compound  case  method  remark  ¹¹⁵In isotropic hyperfine coupling constant [MHz]  A_min(¹¹⁵In) (hyperfine principal value of smallest magnitude) [MHz]  ¹¹⁵In HFCC (intermediate-magnitude principal component) [MHz]  largest-magnitude principal value of the ¹¹⁵In hyperfine tensor [MHz]
amorphous InZnO_x (In/Zn = 1/2)  In atom (neighbours O at 2.09, 2.13, 2.15, 2.20 and 2.22 Å; nearest metal Zn at 2.95 Å; 4.9 Å from the defect) at an O vacancy (charge +1; the missing O was bonded to 2 In and 2 Zn; nearest metals In at 2.0 Å, Zn at 2.1 Å, In at 2.2 Å, Zn at 2.9 Å and Zn at 3.5 Å)  r2SCAN  not checked against measurements; a learned potential made the glass; it may ionize in a larger cell; this method's Ga and In couplings were 30 to 70% too small in two measured radicals; the isotropic part lacks core polarization; this form is never the stable one in HSE06  111  109  110  113
amorphous mixed oxide of indium, gallium and zinc in the atomic proportions 4:2:3  In atom (neighbours O at 2.02, 2.10, 2.16, 2.18 and 2.20 Å; nearest metal Ga at 3.04 Å; 3.14 Å from the defect) at interstitial H (charge 0; as H on metal; nearest metals Zn at 1.8 Å, Ga at 2.6 Å, Zn at 2.8 Å, In at 2.8 Å and In at 3.1 Å)  LAK on r2SCAN geometries  a learned potential made the glass; the structure isn't a minimum in HSE06; the isotropic part lacks core polarization; this form is never the stable one in HSE06  -36.2  -35.2  -35.5  -37.9
amorphous InGaZnO4 of low density (5.53 g/cm³)  In atom (neighbours O at 2.06, 2.07, 2.10, 2.16 and 2.21 Å; nearest metal Ga at 2.99 Å; 2.66 Å from the defect) at an O vacancy (charge +1; the missing O was bonded to 2 In, 1 Ga and 1 Zn; nearest metals Zn at 1.7 Å, Ga at 1.9 Å, In at 2.3 Å, In at 2.7 Å and Zn at 3.8 Å)  HSE06 on r2SCAN geometries  not checked against measurements; a learned potential made the glass; this method's Ga and In couplings were 30 to 70% too small in two measured radicals; the isotropic part lacks core polarization; this form is never the stable one in HSE06  -36.8  -27.8  -40.9  -41.8
amorphous mixed oxide of indium, gallium and zinc in the atomic proportions 2:1:1  In atom (neighbours O at 2.12, 2.16, 2.17 and 2.26 Å; nearest metal In at 3.16 Å; 1.87 Å from the defect) with the most spin in its sphere at an O vacancy (charge +1; the missing O was bonded to 2 In and 1 Ga; nearest metals In at 1.9 Å, Ga at 2.2 Å, In at 2.2 Å, Zn at 3.8 Å and In at 3.9 Å)  HSE06 on r2SCAN geometries  not checked against measurements; a learned potential made the glass; this method's Ga and In couplings were 30 to 70% too small in two measured radicals; the isotropic part lacks core polarization; this form is never the stable one in HSE06  3753  3646  3652  3960
amorphous InGaO_x (In/Ga = 1/5)  In atom (neighbours O at 2.05, 2.06, 2.11, 2.19 and 2.27 Å; nearest metal Ga at 3.24 Å; 4.85 Å from the defect) at an O vacancy holding two H (charge +1; as H2; the missing O was bonded to 1 In and 2 Ga; nearest metals Ga at 1.9 Å, Ga at 2.2 Å, In at 2.4 Å, Ga at 3.3 Å and Ga at 3.6 Å)  LAK on r2SCAN geometries  not checked against measurements; a learned potential made the glass; the isotropic part lacks core polarization; this form is never the stable one in HSE06  144  141  142  148
amorphous In-Ga-Zn oxide (In:Ga:Zn = 5:1:6)  In atom (neighbours O at 2.04, 2.05, 2.06 and 2.07 Å; nearest metal Zn at 3.10 Å; 4.34 Å from the defect) at an O vacancy holding one H (charge 0; as H on metal; the missing O was bonded to 1 In and 3 Zn; nearest metals Zn at 1.9 Å, Zn at 2.0 Å, In at 2.2 Å, Zn at 2.2 Å and Zn at 3.1 Å)  r2SCAN  not checked against measurements; a learned potential made the glass; it may ionize in a larger cell; this method's Ga and In couplings were 30 to 70% too small in two measured radicals; the isotropic part lacks core polarization; this form is never the stable one in HSE06  285  281  282  291
amorphous mixed oxide of indium, gallium and zinc in the atomic proportions 3:1:1  In atom (neighbours O at 2.05, 2.14, 2.19 and 2.30 Å; nearest metal Zn at 3.01 Å; 2.12 Å from the defect) with the most spin in its sphere at an O vacancy (charge +1; the missing O was bonded to 4 In; nearest metals In at 2.1 Å, In at 2.2 Å, In at 2.5 Å, In at 2.6 Å and In at 3.6 Å)  LAK on r2SCAN geometries  not checked against measurements; a learned potential made the glass; the structure isn't a minimum in HSE06; the isotropic part lacks core polarization; this form is never the stable one in HSE06  2077  1998  2000  2232
amorphous InGaO_x (In/Ga = 2/1)  In atom (neighbours O at 2.14, 2.15, 2.17, 2.19 and 2.21 Å; nearest metal Ga at 3.31 Å; 4.74 Å from the defect) at an O vacancy (charge +1; the missing O was bonded to 3 In; nearest metals In at 1.9 Å, In at 2.1 Å, In at 2.3 Å, In at 3.4 Å and In at 3.4 Å)  r2SCAN  not checked against measurements; a learned potential made the glass; this method's Ga and In couplings were 30 to 70% too small in two measured radicals; the isotropic part lacks core polarization; this form is never the stable one in HSE06  168  164  164  175